- ordered Hf0.5Ti0.5NiSi0.75Ge0.25 (Cm): GGA-PBEsol (remark: doubtful) average electron effective mass 0.73 m0
- Ti2VSi6 (C222), (001) slab, 6.5 Å thick layer: r²SCAN surface energy γ 1.97 J m-2